Fe4NiPt5Cu2 [I4/mmm] was studied in PBEsol, where its density equals 14.78 g/cm3, its nearest-neighbor distance averaged over all atoms equals 2.607 Å, its unit-cell parameter a equals 3.784 Å, its unit-cell edge length c equals 21.73 Å, its mean Ni–neighbor distance (12 nearest neighbors) equals 2.616 Å and its mean Pt–neighbor distance (12 nearest neighbors) equals 2.642 Å.
ZrAuCuNi3 [No. 160] was studied in r²SCAN, where its density equals 11.09 g/cm3, its nearest-neighbor distance averaged over all atoms equals 2.532 Å, its unit-cell parameter a equals 4.828 Å, its unit-cell edge length c equals 11.75 Å, its mean Cu–neighbor distance (6 nearest neighbors) equals 2.403 Å and its mean Ni–neighbor distance (6 nearest neighbors) equals 2.410 Å.